Simulation summary

- hexagonal SnTiO₂ (P6̄, no. 174): TPSS (remark: doubtful: it includes the strain energy of another functional's geometry) formation energy from the elements -1.79 eV atom⁻¹
- orthorhombic LiPVO₄ (Cmcm, no. 63): PBE+U formation energy from the elements -2.66 eV atom⁻¹
- PdPt2Si3 (P4mm): DFT (LDA) formation energy from the elements -0.64 eV atom⁻¹
- TiO₂ (anatase): DFT (PBE) formation energy from the elements -3.03 eV atom⁻¹ [experimental value: formation enthalpy -939.7 kJ/mol, or -3.246 eV/atom (anatase, 298 K)]
- tetragonal Cd₆ZnS₇ (I4̄m2, no. 119): DFT (LDA) formation energy from the elements -0.70 eV atom⁻¹
- monoclinic NbSn₃S₈ (Pm, no. 6): DFT (LDA) (remark: doubtful: it includes the strain energy of another functional's geometry) formation energy from the elements -0.64 eV atom⁻¹
- trigonal In₃AlN₄ (P3m1, no. 156): PET-OMat-S (machine-learned potential) formation energy from the elements -0.25 eV atom⁻¹
- orthorhombic GdOsB₂ (Pnma, no. 62): PBE+U formation energy from the elements -0.48 eV atom⁻¹
- Sn3Ta3C4Ge2 (P3m1): DFT (PBEsol) (remark: doubtful: it includes the strain energy of another functional's geometry) formation energy from the elements 0.52 eV atom⁻¹
- trigonal WSnTe₄ (P3m1, no. 156): rVV10 formation energy from the elements 0.16 eV atom⁻¹
- CuAu-ordered InGaSb2 (P-4m2): DFT (PBEsol) formation energy from the elements -0.08 eV atom⁻¹
- hexagonal In₂GaAlS₆ (P6̄m2, no. 187): DFT (PBE) (remark: doubtful: it includes the strain energy of another functional's geometry) formation energy from the elements -0.58 eV atom⁻¹
- rhombohedral Sn₄GeSTe₄ (R3m, no. 160): PBE+SOC (remark: doubtful: it includes the strain energy of another functional's geometry) formation energy from the elements -0.29 eV atom⁻¹
- cubic HfSe₂ (Fm3̄m, no. 225): PET-MAD-S 1.6 (machine-learned potential) (remark: doubtful: it includes the strain energy of another functional's geometry) formation energy from the elements -1.12 eV atom⁻¹
- Zr3S4Se2 (P-3m1): DFT (r2SCAN) (remark: doubtful: it includes the strain energy of another functional's geometry) formation energy from the elements -1.71 eV atom⁻¹
- trigonal SnZnSeTe (P3m1, no. 156): DFT (PBEsol) formation energy from the elements -0.29 eV atom⁻¹
- trigonal Os₂Se₃Te (P3m1, no. 156): PET-OMAD-S (machine-learned potential) (remark: doubtful: it includes the strain energy of another functional's geometry) formation energy from the elements 0.20 eV atom⁻¹
- orthorhombic Mn₂PtNi (Pmmm, no. 47): vdW-DF-cx formation energy from the elements -0.08 eV atom⁻¹
- trigonal Nb₂GeSn (P3m1, no. 156): DFT (PBE) formation energy from the elements 0.27 eV atom⁻¹
- SnReSe4 (P2/m): DFT (r2SCAN) (remark: doubtful: it includes the strain energy of another functional's geometry) formation energy from the elements -0.23 eV atom⁻¹
- Li3Ti4Cr2O13 (C2/m): PBE+U formation energy from the elements -2.84 eV atom⁻¹
- A15 Zr3Au (Pm-3n): revPBE (remark: doubtful: it includes the strain energy of another functional's geometry) formation energy from the elements -0.33 eV atom⁻¹
- cubic LiBiHf₂O₆ (Fm3̄m, no. 225): DFT (PBEsol) formation energy from the elements -2.51 eV atom⁻¹
- trigonal WReS₃Se (P3m1, no. 156): PBE+D3(BJ) formation energy from the elements -0.57 eV atom⁻¹